First-principles data

Compound  Symmetry  System  experiment  Functional  Remark  Formation energy [eV/atom]
GaMgSr  Pnma  -  -  PET-OMat-S (machine-learned potential)  -  -0.31
ZrHf3Se12  Cm  -  -  rev-vdW-DF2  doubtful: it includes the strain energy of another functional's geometry  -1.04
Te4O9  R-3  -  -  LDA  doubtful: it includes the strain energy of another functional's geometry  -1.34
Pd3NiCo12  P-6m2  -  -  PBEsol  -  0.07
Al2BaS4  Cccm  -  -  vdW-DF2  -  -1.94
YLa2B6  R-3m  -  -  r2SCAN  -  -0.35
Ta2MnCuPt12  I4/mmm  -  -  BEEF-vdW  doubtful: it includes the strain energy of another functional's geometry  -0.49
SnZr3N  Cmcm  -  -  PET-OMAD-S (machine-learned potential)  -  -1.18
Zr3HfSn4S12  Pm  -  -  PET-OMAD-S (machine-learned potential)  -  -1.16
La2OSe2  Cmc21  -  -  PBEsol  -  -2.55
YbCuAs2  P4/nmm  -  -  HSE06  doubtful: it includes the strain energy of another functional's geometry  -0.63
V5Ru2  C2/m  -  -  optB88-vdW  doubtful: it includes the strain energy of another functional's geometry  -0.31
AgLaF4  P4/mmm  -  -  PBEsol  -  -3.01
Cd2HgSe2Te  Imm2  -  -  mBEEF  doubtful: it includes the strain energy of another functional's geometry  -0.50
Zn2Cd2S3Se  Cm  -  -  r2SCAN  -  -0.87
Sb4STe5  C2/m  -  -  rVV10  -  -0.15
BaSrCa2Zn4Sn4  C2/m  -  -  PBEsol  -  -0.54
Sr2MgSn  Fm-3m  -  -  r2SCAN  -  -0.45
AlGaIn2Se6  C2/c  -  -  LDA  doubtful: it includes the strain energy of another functional's geometry  -0.53
SnLiRbBr3Cl3  P1  -  -  SCAN  doubtful: it includes the strain energy of another functional's geometry  -1.49
GaY3Se6  Cmc21  -  -  MACE-MPA-0 (machine-learned potential)  -  -1.56
ilmenite-type MgGeO3  -  -  MgGeO3 (phase not stated): formation enthalpy = -1208.3 kJ/mol (298 K)  SCAN  -  -2.42
PtSnTiSe6  P312  atomically thin sheet, number of layers: 1  -  r2SCAN  doubtful: it includes the strain energy of another functional's geometry  -0.65
AlRuCrHf  F-43m  -  -  mBEEF  doubtful: it includes the strain energy of another functional's geometry  -0.61
SrMg5Se6  C2/m  -  -  r2SCAN  -  -1.57
SrMg2As2  P-3m1  -  -  BEEF-vdW  -  -0.96
Mg4SbAsN  Cmcm  -  -  r2SCAN+D4  doubtful: it includes the strain energy of another functional's geometry  -0.67
AgBa2  I4/mmm  -  -  N12  doubtful: it includes the strain energy of another functional's geometry  -0.08
Ga3N2P  P3m1  -  -  r2SCAN+D3(BJ)-ATM  -  -0.37
V4InC2As  P-6m2  -  -  PBEsol  -  -0.54
La2O3  R-3c  -  La2O3 (P-3m1): formation enthalpy = -1800 kJ/mol, or -3.7 eV/atom (298 K)  PBEsol  -  -3.41
VNb3Ta2Ge4  Amm2  -  -  r2SCAN  -  -0.40